Computed values

Formula; Symmetry; Case; Functional; Remark; Result
Ta8Ru; I4/mmm, tetragonal; -3% biaxial strain in the (100) plane; r²SCAN; -; "density of states within about 0.2 eV of the Fermi level 0.913 states/eV per atom; energy relative to the unstrained cell 31.71 meV/atom; mean in-plane stress, positive in tension -9.815 GPa"
BaPb3O4; Cmmm; -; GGA-PBEsol; doubtful: the gap is so narrow that the bands may be inverted; hole mass (harmonic mean over directions) 0.094 m_e
CoVAl; I4mm, tetragonal; -; MACE-MPA-0 (machine-learned potential); -; volume 12.4 Å³ per atom
Cr3Ge; Pm-3n, cubic; -; LDA; -; density of states within about 0.2 eV of the Fermi level 0.754 states/eV per atom